Computed values

TiPd<sub>3</sub>In<sub>2</sub> [Cmmm] | r²SCAN | bare Drude plasma energy 3.32 eV | minimum unscreened ħω_p over polarizations 2.36 eV | lowest plasmon excitation energy 11.70 eV | α<sub>s</sub> (opaque sample) 43 % | visible transmittance T<sub>vis</sub> at a film thickness of 10 nm 22 % | spectral width of the hyperbolic regime 0.00 eV
rubidium ozonide [P2<sub>1</sub>/c] | r²SCAN | average net Bader charge per Rb atom 0.89 e | average net Bader charge per O atom -0.30 e
Sr3LaCo4O12 [Pm] | r²SCAN+U | Néel point 4.9 K | magnetic transition temperature (MFA) 22 K | Curie-Weiss temperature θ<sub>CW</sub> 3.9 K
Hf2MoZn2 [Cmmm] | r²SCAN | ε′(633 nm) 3.1 | imaginary dielectric function ε<sub>2</sub>(633 nm) 12